Calculated properties

MnBi intermetallic [P6₃/mmc, no. 194] by PBE => total magnetic moment per atom 1.8 μB per atom [lab value: saturation moment per atom 1.98 μB (low-temperature phase)]
wurtzite MgSe [P63mc], (11-20) surface, 4.2 Å film by PBEsol => average distance from each atom to its closest neighbor 2.504 Å, slab thickness between the outermost nuclei 2.451 Å, shortest interatomic distance 2.504 Å
FeAl intermetallic, slab model of the (110) surface, about 8 Å thick, with Ti for the outermost Al by RPBE => total magnetic moment per atom 0.3 μB per atom
spinel GeNi₂O₄ by PBE => heat of formation -1.1 eV atom⁻¹
A15 Mo₃Ge, Ga dopant on a Ge site (GaGe), 25% Ga by LDA => electronic DOS in a window of about ±0.4 eV centered on the Fermi energy 0.504 states/eV per atom
TiTaSi4 [Amm2], Ge substituting for Si (site 4 of 4), 8.33% Ge by PBEsol => electronic DOS in a window of about ±0.4 eV centered on the Fermi energy 0.428 states/eV per atom
scandium indium aluminum nitride (Sc₂InAlN₄) [Cm, no. 8], neutral Sc antisite on the Al site (ScAl), 32-atom cell by PBE => average nearest-neighbor outward relaxation at the defect site 0.080 Å, largest atomic shift in the host crystal 0.097 Å
tungsten selenide (WSe₂) [P6₃/mmc, no. 194], neutral W self-interstitial (Wᵢ), under -3% of biaxial strain in the (0001) plane, 24-atom cell, Se-rich by PBE (remark: doubtful: it includes the strain energy of another functional's geometry) => defect formation energy 6.7 eV